Simulation summary

With PET-OMat-S (machine-learned potential), we obtain for HfNiGe [F-43m] (-3.6% biaxial strain in the (001) plane) a volume of 15.9 Å³/atom.
Calculations on MgGeAs<sub>2</sub> [P3m1] with PBEsol yield an energy of formation of -0.10 eV/atom.